tetradymite-type Bi2SeTe2 in R-3m, two-dimensional structure, 3 layers thick / r2SCAN+D3(BJ) / mean distance to the nearest neighbour: 3.051 Å / height between the outermost atoms: 27.81 Å / mean spacing of the layers: 10.30 Å
Co3Cu2 in C2/m / DFT-PBEsol / formation energy: 0.14 eV per atom
TaW in Pm-3m / DFT-PBE / lattice constant a: 3.240 Å / density: 17.81 g/cm³ / mean distance to the nearest neighbour: 2.806 Å / shortest distance between two atoms: 2.806 Å
Y3AlN4 in R-3m, (11-20) surface, 8.3 Å film / DFT-PBE / calculated band gap: 0.54 eV
stannous oxide in Pmn21, neutral H_i, biaxial ε∥ = +2.4% on (010), 32 atoms/cell / rVV10 / net spin moment of the cell: 0.998 μB / largest spin moment on one atom: 0.059 μB
WSiC2 in P3m1, (11-20)-oriented surface, 9.3 Å thin film / DFT-PBEsol / density of states within about 0.2 eV of the Fermi level: 0.345 states/eV per atom
gallium aluminum nitride GaAlN2 in P3m1, neutral Ga_Al, (0001) biaxial strain ε = -2%, 36-atom cell, relative to the pure elements / DFT (LDA) (remark: doubtful: it includes the strain energy of another functional's geometry) / formation energy: 1.84 eV
wurtzite gallium(III) phosphide in P63mc, (11-20)-oriented surface, 9.7 Å thin film / DFT-PBE / ionization energy: 5.47 eV; vs experiment: GaP (F-43m): ionisation energy = 6.01 eV
PbSbS2Br in C2/m / DFT-PBE / calculated widest gap near the Fermi level: 1.090 eV / calculated gap between filled and empty levels: 1.090 eV
rhombohedral Ca3SiO5 in R3m, N substituting for O (site 1 of 9), 1 in 15 / DFT-PBEsol / lattice constant a: 7.095 Å / lattice constant c: 25.17 Å / mean distance from the doped site to its nearest neighbour: 1.727 Å / change in volume per atom: 0.559 %
MgCdZnO3 in Cm, (010) surface, 5.0 Å film / r2SCAN+D3(BJ) / ionization energy: 5.70 eV
Pb2SeTe in R-3m, (11-20) surface, 4.4 Å film / DFT-PBE / electron affinity: 3.45 eV